Computed values

Formula; Symmetry; Case; Functional; Remark; Result
the reaction CH2NC* → CHNC* + H* on Rh(111); -; -; optB88-vdW//rev-vdW-DF2; the same calculation in rev-vdW-DF2 missed its lab check; transition-state energy relative to the adsorbed reactant 0.86 eV
(101) face of alpha-cristobalite SiO2 carrying 4.9 hydroxyls per square nanometre as single silanols; -; "Al atom (in C2H7AlN; bonded to N and C, and to 2 O of the surface) of the adsorbed product of the step O-AlEt2* + NH3 → O-AlEt(NH2)* + C2H6 (earlier: AlEt3 monomer binds at O-H and loses Et as C2H6), surface coverage 0.61 nm⁻²"; r2SCAN ΔSCF on r2SCAN+rVV10 geometries; "not checked against measurements; the product may have lower forms"; "XPS chemical shift of Al 2p3/2 relative to aluminum bonded to 3 C in gaseous triethylaluminum (TEA) 0.44 eV; initial-state part of the Al 2p3/2 shift (relative to Al bonded to 3 C in gaseous AlEt3) 0.83 eV; final-state (screening) part of the Al 2p3/2 shift (relative to Al bonded to 3 C in gaseous AlEt3) -0.39 eV"
amorphous In-Zn oxide (In:Zn = 1:3); -; "Zn atom (bonded to 4 O; 2.45 Å from the defect) at interstitial H (charge +1; as a hydroxyl; nearest metals Zn at 2.4 Å, Zn at 2.5 Å, Zn at 2.5 Å, Zn at 2.5 Å and In at 2.6 Å)"; HSE06 on r2SCAN geometries; "such values missed their lab check; a learned potential made the glass"; QCC C_Q for Zn-67 16.0 MHz
amorphous In-Ga-Zn oxide (In:Ga:Zn = 5:1:6); -; "In atom (neighbours O at 2.08, 2.11, 2.14, 2.17 and 2.20 Å; nearest metal Zn at 3.06 Å; 4.86 Å from the defect) at an O vacancy holding one H (charge 0; as H on metal; the missing O was bonded to 2 In and 2 Zn; nearest metals In at 2.0 Å, Zn at 2.0 Å, In at 2.2 Å, Zn at 2.7 Å and Ga at 3.6 Å)"; DFT-r2SCAN; "not checked against measurements; a learned potential made the glass; this method's Ga and In couplings were 30 to 70% too small in two measured radicals; the isotropic part lacks core polarization; this form is never the stable one in HSE06"; "a_iso(¹¹⁵In) 33.4 MHz; ¹¹⁵In hyperfine coupling tensor principal component (smallest in magnitude) 32.2 MHz; middle eigenvalue of the In-115 hyperfine matrix (ordered by magnitude) 32.2 MHz; strongest principal hyperfine coupling to the indium-115 nucleus 35.8 MHz"
Ir(111) with a quarter monolayer of O adsorbed at fcc hollows in a (2×2) pattern; -; "surface Ir atom (bonded to O and 9 Ir, and to O of the adsorbate; 1.1 Å below the adsorbate-free surface's top heavy atom) beside intact adsorbed RuO4, surface coverage 0.98 nm⁻²"; PBEsol ΔSCF on r2SCAN+rVV10 geometries; "its lab check passed, but had no case like this; a bond of the surface opens"; "binding energy of the Ir 4f7/2 photoemission line (zero at the Fermi level, calibrated using one measured line) 61.04 eV; Ir 4f7/2 CLS relative to the substrate component 0.23 eV"
cubic BN; -; B-site Mg, q = +1, spin state 2S = 2; DFT-r2SCAN; rough, as its spin state depends on the k-points; distance of the magnesium atom from its nominal lattice position 0.01 Å
gas-phase reaction In(MeCp)3 → In(MeCp)2 + MeCp; -; -; PBE0-D3(BJ); -; "min. d(In-C) to the dissociating ligand, reactant structure 2.232 Å; longest indium-carbon distance to the departing ligand in the reactant 3.338 Å; overall Wiberg-Mayer bond order between the leaving ligand and the rest of the complex 0.88; relaxed force constant of the bond that breaks 130 N/m; q_Bader(LG), reactant (LG = leaving group) -0.44 e; electronic dissociation energy to unrelaxed fragments 256 kJ/mol"
Ag; #225; Sb substituting for Ag at the unstable stacking fault for 1/6[11-2] slip on (111); PBEsol on r2SCAN geometries; not checked against measurements; segregation energy at the site closest to the fault plane (negative = bound) -0.098 eV